compound & space group & case & theory & remark & result \\
\hline
solid In(C8H7F3NO2)3 (C8H7F3NO2 has SMILES Cc1nc(C=C([O-])C(F)(F)F)oc1C) & - & molecular crystal, space group Pbca, 8 formula units per primitive cell, hypothetical packing copied from the Al analogue & r2SCAN+rVV10//rev-vdW-DF2 & the same calculation in rev-vdW-DF2 missed its lab check on differences between like compounds & sublimation energy excluding zero-point and thermal contributions 190.2 kJ mol⁻¹; estimated sublimation enthalpy ΔH$_{sub}$ at 298 K (static ΔE$_{sub}$ − 2RT) 185.2 kJ mol⁻¹ \\
α-quartz SiO$_2$(0001), bare and closed by Si–O–Si bridges & - & one impact of a neutral 25 eV H atom, incident along the normal, aimed at a point 0.1 Å from the highest Si atom, on a line that passes 1.57 Å from O at the top and 1.51 Å from O 0.1 Å below the top, slab at 0 K, depths below the host's highest atom, negative above it & r2SCAN molecular dynamics & the pseudopotentials make the closest collision's repulsion too low; one trajectory, not a mean & E$_{kin}$ of the slab at 5.8 fs 2.52 eV; E$_{kin}$ of the slab at 6.8 fs 2.33 eV; E$_{kin}$ of the slab at 7.7 fs 2.06 eV; E$_{kin}$ of the slab at 8.7 fs 1.75 eV; E$_{kin}$ of the slab at 50.2 fs 1.40 eV \\
fifth transition state in the aqueous cleavage of the Si-N bond of Si(OSiH3)(NH2)2-NHSiH3 (a cluster model of silicon oxynitride) by water (helped by NH3) & - & 3 further explicit waters, etchant at 1 mol/L, associative path; at this point: H transfer & ωB97M-V/SMD//B3LYP-D4 & - & Si-N WBO (bond to leaving group) 0.44; IAO charge on the central Si atom 1.76 e; IAO-derived partial atomic charge on the N being displaced -0.96 e \\
O vacancy filled by one H in amorphous In-Si-Zn oxide, In:Si:Zn atomic ratio 3:1:2 & - & - & DD-PBE0 & a learned potential made the glass; not checked against measurements; some of its traps are shallow in r2SCAN, and may ionise in a larger cell; at some sites another trap is over 1 eV lower & site-to-site variation (standard deviation) of the +1/-1 defect level 0.22 eV; site-to-site variation (standard deviation) of the +1/-1 level, after any energetically favorable hop at each charge 0.19 eV \\
gaseous SiHI & - & name: iodosilylene & binary-encounter-Bethe (BEB) theory on Hartree-Fock orbitals with an ωB97M-V threshold & this method missed its lab check & peak total electron-impact ionisation cross-section 9.65 Å² \\
hafnium zirconate & Pc, monoclinic & $\mathrm{V_{O}}$–$\mathrm{Y_{Zr}}$ center, at an O site coordinated by 1 Hf and 2 Zr (mean distance 2.11 Å), magnetic moment 0 μB in charge state +1 and 1 μB in charge state 0 & DFT (r2SCAN) & such barriers missed their lab check, and real ones can be far lower & Marcus activation energy for electron capture by the defect in charge state +1 0.02 eV \\
Hf$_{0.5}$Zr$_{0.5}$O$_2$ (Pca2₁) & - & +3% biaxially strained (101) film, disorder represented by a single Hf$_{16}$Zr$_{16}$O$_{64}$ SQS, concerted polarization flip, polar and spacer layers exchanging roles & DFT (r2SCAN) & the same calculation in r2SCAN+rVV10 missed its lab check; probably an upper bound; another path to the same state is lower; real films switch at far lower fields & homogeneous-switching coercive field from the path's steepest slope, forward 17.4 MV/cm; backward intrinsic coercive field (maximum-slope estimate from the switching path) 26.7 MV/cm \\
bixbyite diindium trioxide & - & $\mathrm{V_{In}}$–$\mathrm{F_{O}}$ center, In site, CN = 6 (O), d$_{avg}$ = 2.19 Å, M = 1 μB (q = -1), 0 μB (q = -2) & r2SCAN + one-dimensional multiphonon theory with HSE06 coupling & one charge is never the lowest (negative U); the host also self-traps holes; from an extrapolated curve; other routes probably dominate; such values missed their lab check badly, and real capture can be far faster & σ$_p$ (direct multiphonon, 300 K, q = -2) 4.7e-15 cm² \\